According to DFT-r2SCAN, a Zn atom (bonded to 4 O; 3.96 Å from the defect) at an O vacancy (charge 0; the missing O was bonded to 1 Ga and 2 Zn; nearest metals Zn at 1.6 Å, Zn at 1.6 Å, Ga at 2.4 Å, Zn at 2.7 Å and Zn at 2.8 Å) in non-crystalline Ga-Zn oxide of metal composition Ga:Zn = 1:5 (remark: not checked against measurements; a learned potential made the glass; with the core hole its sign may differ) has an initial-state Zn 1s binding-energy shift (relative to its element's mean in the defect-free film) of 0.42 eV and an initial-state Zn 1s binding-energy shift (relative to the same atom without the defect) of -0.01 eV.

At the DFT-r2SCAN level, a Zn atom (bonded to 5 O; 3.61 Å from the defect) at an O vacancy holding one H (charge +1; as H on metal; the missing O was bonded to 1 Ga and 3 Zn; nearest metals Zn at 1.8 Å, Zn at 1.9 Å, Zn at 2.8 Å, Ga at 3.0 Å and Zn at 3.2 Å) in non-crystalline Ga-Zn oxide of metal composition Ga:Zn = 1:2 (remark: not checked against measurements; a learned potential made the glass; includes a lasting rearrangement of the glass; without the cell's charged background, about 0.2 eV higher per unit of positive charge; with the core hole its sign may differ) shows an initial-state Zn 1s binding-energy shift (relative to its element's mean in the defect-free film) of -0.59 eV and an initial-state Zn 1s binding-energy shift (relative to the same atom without the defect) of -0.02 eV.